| formula | space group | system | method | total net spin on gallium atoms [electrons] | total net spin on nitrogen atoms [electrons] | total net spin on sulfur atoms [electrons] |
|---|---|---|---|---|---|---|
| wurtzite GaN | P63mc | S on N's site next to a vacancy of Ga, charge -1, spin 1/2, about C1 symmetry | hybrid DFT (HSE06) | -0.01 | 0.98 | 0.02 |